Computed values

| crystal | space group | theory | remark | highest phonon wavenumber at q = 0 (without LO–TO splitting) [cm⁻¹] |
|---|---|---|---|---|
| barium copper oxide BaCu2O3 | Cmmm | SevenNet-0 (machine-learned potential) | without LO-TO splitting | 497 |
| intermetallic VZn5Ag2 | I4/mmm | DFT-PBEsol | without LO-TO splitting | 245 |
| Sn2GeSiN4 | I-42m | PET-OMat-S (machine-learned potential) | without LO-TO splitting | 716 |
| intermetallic NbRu4Al3 | P4/mmm | DFT-PBEsol | without LO-TO splitting | 362 |
| Ru2VO6 | P-421m | SevenNet-l3i5 (machine-learned potential) | without LO-TO splitting | 615 |
| zirconium titanium sulfide ZrTi2S | Cmcm | hybrid DFT (HSE06) | without LO-TO splitting | 355 |
| intermetallic RhCo3 | Imm2 | PET-OMat-S (machine-learned potential) | without LO-TO splitting | 277 |
| B2Al3NP4 | R3m | PET-MAD-S 1.6 (machine-learned potential) | without LO-TO splitting | 730 |
| CaCuBi | F-43m | SOGGA | without LO-TO splitting | 198 |
| HfZr2Pt4Ge2Si2 | Immm | DFT-PBEsol | without LO-TO splitting | 375 |
| intermetallic Ta2Co3Al | P4/mmm | PET-OMat-S (machine-learned potential) | without LO-TO splitting | 330 |
| W6Os7 | R-3m | DFT-PBEsol | without LO-TO splitting | 272 |
| LaTlSeTe | R3m | AM05 | without LO-TO splitting | 147 |
| intermetallic TaMo4Ni | P3m1 | SevenNet-0 (machine-learned potential) | doubtful: it relaxed to a cell whose proportions differ from the given one's by over 8%; without LO-TO splitting | 232 |
| Ag4SnSiS6 | Cm | PET-OMat-S (machine-learned potential) | without LO-TO splitting | 515 |
| ordered AlAs0.75Sb0.25 | P-4m2 | DFT-PBEsol | without LO-TO splitting | 371 |
| intermetallic Mg3Ag4Al | I4/mmm | PET-MAD-S 1.6 (machine-learned potential) | without LO-TO splitting | 260 |
| FeCoPt | Pnma | DFT-PBEsol | without LO-TO splitting | 250 |
| intermetallic CoNiAgCu | Pmm2 | DFT-PBEsol | without LO-TO splitting | 269 |
| intermetallic FePdNi4 | C2/m | MACE-MPA-0 (machine-learned potential) | without LO-TO splitting | 242 |
| ordered MnS0.5Te0.5 | I-42d | DFT-PBEsol | not the ground state; without LO-TO splitting | 302 |
| copper titanium tungsten selenide Cu6TiWSe8 | F-43m | PET-OMAD-S (machine-learned potential) | without LO-TO splitting | 304 |
| Li2HgSnS2Te2 | C2 | PET-MAD-S 1.6 (machine-learned potential) | without LO-TO splitting | 389 |
| intermetallic RhAu3Cu4 | I4/mmm | DFT-PBEsol | without LO-TO splitting | 224 |